Computed values

Task: estimate the r2SCAN result for a Si-on-P substitution (SiP) in CaZn2P2 (space group C2/m, monoclinic) (+1.5% equibiaxial strain parallel to (11-20), Si doping level 25%) (remark: doubtful).
Answer: theoretical HOMO-LUMO gap 0.000 eV

Q: What does rVV10 give for GeBiSbTe4 (space group R3m, rhombohedral) (remark: doubtful)?
A: The electron effective mass is 0.13 m₀.

Q: What does PBEsol give for a CdAs(0 1 0) slab (space group Pbca, orthorhombic) (film thickness 3.9 Å)?
A: The ionization energy is 4.62 eV.

Q: What does rev-vdW-DF2 give for ZrTe5 (zirconium pentatelluride) (space group Cmcm, orthorhombic)?
A: The formation energy per atom is -0.48 eV atom⁻¹.

Task: estimate the PBE result for a neutral Cu monovacancy (VCu) (site 2 of 2) in IrRhCu6 (space group P-6m2, hexagonal) (24-atom simulation cell).
Answer: mean density of states in a window of roughly ±0.4 eV centred on EF 0.836 states/eV per atom

Task: estimate the PBE result for a CrNiTe2(11-20) slab (space group P-3m1, trigonal) (film thickness 8.0 Å).
Answer: theoretical band-gap energy 0.00 eV

Task: estimate the revPBE result for a D03 trimanganese silicide(1 1 0) slab (film thickness 6.0 Å) (remark: doubtful).
Answer: magnetic moment per atom 1.15 Bohr magnetons per atom

Q: What does PBEsol give for a Cd2AsCl(11-20) slab (space group P3m1, trigonal) (film thickness 4.4 Å)?
A: The electron affinity (EA) is 3.83 eV.

Q: What does PBE give for an ordered Ga0.5Al0.5N(11-20) slab (space group P3m1, trigonal) (film thickness 4.8 Å)?
A: The average distance from each atom to its closest neighbor is 1.852 Å, the slab thickness between the outermost nuclei is 3.275 Å and the shortest interatomic distance d_min is 1.807 Å.

Q: What does vdW-DF-cx give for a Bi-on-Sn substitution (BiSn) (site 2 of 2) in RbSn2P3O12 (space group R-3, rhombohedral) (sublattice concentration 1/4)?
A: The net spin magnetic moment per cell is 1 μB and the highest spin moment of any atom is 0.143 μB.

Task: estimate the rSCAN result for Sb substituting for Sn in gamma-SnF2 (space group P41212) (1 in 8).
Answer: net spin magnetic moment per cell 1 μB and highest spin moment of any atom 0.300 μB

Q: What does PBE give for Mg4Ge2SnSiN8 (space group P1)?
A: The V/N is 12.3 Å³ per atom.

Task: estimate the PBE result for a Te-on-As substitution (TeAs) in In3P2As (space group I-4m2, tetragonal) (sublattice concentration 1/5) (remark: doubtful: it includes the strain energy of another functional's geometry).
Answer: substitution energy 0.52 eV

Q: What does LDA give for Hf2ZrTiS2Se6 (space group Cm, monoclinic)?
A: The mean density of states in a window of roughly ±0.4 eV centred on EF is 0.195 states/eV per atom.

Q: What does WC give for ordered PtGe0.25Si0.75 (space group Pm, monoclinic) (remark: doubtful: the average over energy may be far from the value at the Fermi level itself, and can even change the other way)?
A: The mean density of states in a window of roughly ±0.4 eV centred on EF is 0.263 states/eV per atom.

Task: estimate the r2SCAN result for a TiMoN(11-20) slab (space group P3m1, trigonal) (film thickness 7.5 Å).
Answer: vacuum work function 3.43 eV

Task: estimate the PBE result for a WNb(0 1 0) slab (space group Cmmm, orthorhombic) (film thickness 18.2 Å).
Answer: vacuum work function 4.61 eV

Task: estimate the PET-OMat-S (machine-learned potential) result for MgCd2Zn3Se6 (space group P31m, trigonal).
Answer: formation energy per atom -0.75 eV atom⁻¹

Task: estimate the PBEsol+SOC result for a (0001) surface slab of Ru (ruthenium metal) (t ≈ 9 Å, outermost Ru atoms replaced with Rh).
Answer: vacuum work function 5.21 eV

Q: What does PBE give for a Fe4Co(0 0 1) slab (space group I4/mmm, tetragonal) (film thickness 7.1 Å)?
A: The surface formation energy is 2.59 J/m^2.

Task: estimate the PBE result for the (11-20) surface of NaSnP (space group P63mc) (7.7 Å film).
Answer: electron affinity (EA) 2.61 eV

Task: estimate the r2SCAN result for a ferroelectric sodium nitrite(1 0 0) slab (film thickness 3.5 Å).
Answer: electron affinity (EA) 2.83 eV

Task: estimate the PBEsol result for Hf2SnSiO8 (space group I-4m2) (remark: doubtful).
Answer: hole effective mass mh* harmonically averaged over directions 3.798 m₀

Task: estimate the MACE-MPA-0 (machine-learned potential) result for Zr4CN3 (space group Pm-3m).
Answer: bulk modulus 246 GPa

Q: What does PET-OMAD-S (machine-learned potential) give for a GaAlO3(11-20) slab (space group R-3, rhombohedral) (film thickness 7.3 Å)?
A: The surface formation energy is 1.72 J/m^2.

Task: estimate the r2SCAN+SOC result for a Hf-on-Ta substitution (HfTa) in Ti2TaNbRu4 (space group P4/mmm, tetragonal) (sublattice concentration 1/4) (remark: doubtful: it includes the strain energy of another functional's geometry).
Answer: substitution energy -0.91 eV

Q: What does PET-OMAD-S (machine-learned potential) give for ordered Sn0.25Si0.25Ge0.5 (space group I-42d, tetragonal)?
A: The V/N is 24.5 Å³ per atom.

Q: What does PW91 give for the (001) surface of In (space group I4/mmm) (4.6 Å film) (remark: doubtful: it includes the strain energy of another functional's geometry)?
A: The surface formation energy is 0.44 J/m^2.
Experimentally, In (I4/mmm) has a mean surface energy of 0.6 J/m².

Q: What does PBEsol give for a Ga-on-Al substitution (GaAl) in MgCu2-type cerium dialuminide (sublattice concentration 1/16)?
A: The a is 7.855 Å, the average distance from the dopant site to its 6 nearest neighbors is 2.784 Å and the relative variation of the volume per atom is -0.313 %.

Task: estimate the r2SCAN result for a 2D sheet of Sn2PtS3Se3 (space group Cm, monoclinic) (2 ML).
Answer: theoretical Eg^dir 1.423 eV

Task: estimate the PBEsol result for the (10-10) surface of TaN (space group P63/mmc) (5.0 Å film).
Answer: vacuum work function 4.54 eV
Measurements on TaN (phase not stated) find a work function of 4.3 eV (film, approximate, gate metal).

Task: estimate the HSE06@PBE result for an ordered ZnS0.5Se0.5(11-20) slab (space group P3m1, trigonal) (film thickness 5.8 Å).
Answer: theoretical Eg^dir 3.612 eV